Calculated properties

WC gives neutral C$_{N}$ in Nb$_2$CN (P$\bar{3}$m1) (+2% biaxial (0001) strain, 36-atom supercell, elemental reference states) (remark: doubtful: it includes the strain energy of another functional's geometry) a defect formation enthalpy ΔH$_f$ of 1.59 eV.
PBEsol gives Au substituting for Pd (site 1 of 2) in NaPd3 (I4/mmm) (1 in 24) (remark: doubtful) a DOS within ~0.4 eV of E$_F$ of 0.871 states/eV per atom.